First-principles data

LiNi<sub>2</sub>AsP (Cmcm, No. 63)
functional: DFT-HSE06
ΔH<sub>f</sub>: -0.5 eV atom⁻¹

intermetallic Ru<sub>2</sub>CoAl<sub>3</sub> (P4/mmm, No. 123)
functional: PET-OMat-S (machine-learned potential)
polycrystalline shear modulus in the Voigt-Reuss-Hill approximation: 99.42 GPa
Hill-averaged Young's modulus: 252.9 GPa
elastic stiffness c11: 276.2 GPa
elastic stiffness c12: 130.2 GPa
elastic stiffness c13: 138.8 GPa
elastic stiffness c33: 298.9 GPa